First-principles data

Calculations on Te on the O site in bixbyite In2O3 in Ia-3 (charge +1, spin 1/2, about C1 symmetry, nucleus: In with 6 O at 2.13 to 2.22 Å, 5.51 Å from the atom with the most spin) with hybrid DFT (HSE06) (remark: this charge is never the stable one; the isotropic part lacks core polarization) yield an indium-115 isotropic HFC constant of 48.7 MHz and a b(¹¹⁵In) (A∥ = a + 2b) of 1.61 MHz.